Compound & Space group & measured & Theory & Result \\
\hline
HeK$_4$ZnAs$_2$ & R-3m, #166 & - & r²SCAN & density 2.43 g/cm³; E$_{compound}$ − E$_{competing}$ phases 11 meV atom⁻¹; cohesive energy E$_c$ 1.83 eV per atom \\
L12-ordered Fe$_3$Pt & - & - & r²SCAN & density 11.46 g/cm³; E$_{compound}$ − E$_{competing}$ phases 52 meV atom⁻¹; cohesive energy E$_c$ 5.07 eV per atom; DOS at E$_F$ 0.93 per eV per atom \\
Ba$_2$CaWO$_6$ & I4/m, #87 & - & PBE & density 6.52 g/cm³; E$_{compound}$ − E$_{competing}$ phases -59 meV atom⁻¹; cohesive energy E$_c$ 6.09 eV per atom \\
Co3F8 & Cmmm & - & r²SCAN & density 4.16 g/cm³; E$_{compound}$ − E$_{competing}$ phases 15 meV atom⁻¹; cohesive energy E$_c$ 4.09 eV per atom; DOS at E$_F$ 0.76 per eV per atom \\
CuMg$_2$ScS$_4$ & P4/mmm, #123 & - & r²SCAN & density 3.43 g/cm³; E$_{compound}$ − E$_{competing}$ phases 128 meV atom⁻¹; cohesive energy E$_c$ 4.35 eV per atom; DOS at E$_F$ 0.27 per eV per atom \\
Hf$_6$NiSi$_3$ & Amm2, #38 & - & r²SCAN & density 11.29 g/cm³; E$_{compound}$ − E$_{competing}$ phases 77 meV atom⁻¹; cohesive energy E$_c$ 6.39 eV per atom; DOS at E$_F$ 0.75 per eV per atom \\
K$_2$TlReO$_6$ & Fm-3m, #225 & - & r²SCAN & density 6.79 g/cm³; E$_{compound}$ − E$_{competing}$ phases 92 meV atom⁻¹; cohesive energy E$_c$ 4.45 eV per atom \\
CsAlMo$_2$O$_8$ & P-3, #147 & - & r²SCAN & density 3.75 g/cm³; cohesive energy E$_c$ 5.64 eV per atom \\
FeTa$_4$S$_8$ & P6$_3$/mmc, #194 & - & r²SCAN & density 7.33 g/cm³; cohesive energy E$_c$ 5.80 eV per atom \\
Ca(N3)2 & Fddd & density 2.2 g/cm³ & r2SCAN+rVV10 & density 2.28 g/cm³; E$_{compound}$ − E$_{competing}$ phases 65 meV atom⁻¹; cohesive energy E$_c$ 4.69 eV per atom \\
CsAuHg & P2$_1$3, #198 & - & r²SCAN & density 7.85 g/cm³; cohesive energy E$_c$ 1.82 eV per atom; DOS at E$_F$ 0.452 per eV per atom \\
GdCrRuB6 & Imm2 & - & r²SCAN & density 7.18 g/cm³; cohesive energy E$_c$ 6.15 eV per atom; DOS at E$_F$ 0.33 per eV per atom \\
CrPSe$_3$ & C2/m, #12 & - & r2SCAN+rVV10 & density 4.78 g/cm³; E$_{compound}$ − E$_{competing}$ phases 71 meV atom⁻¹; cohesive energy E$_c$ 3.48 eV per atom; DOS at E$_F$ 0.36 per eV per atom \\
LiCaP & Pnma, #62 & - & PBE & density 2.26 g/cm³; E$_{compound}$ − E$_{competing}$ phases -80 meV atom⁻¹; cohesive energy E$_c$ 3.39 eV per atom \\
ordered Cd$_{0.25}$Zn$_{0.75}$S & Pmn2$_1$, #31 & - & r²SCAN & density 4.34 g/cm³; E$_{compound}$ − E$_{competing}$ phases 8 meV atom⁻¹; cohesive energy E$_c$ 3.09 eV per atom \\
Ag$_3$AsS$_4$ & Pmn2$_1$, #31 & - & r2SCAN+rVV10 & density 5.02 g/cm³; E$_{compound}$ − E$_{competing}$ phases 10 meV atom⁻¹; cohesive energy E$_c$ 3.24 eV per atom \\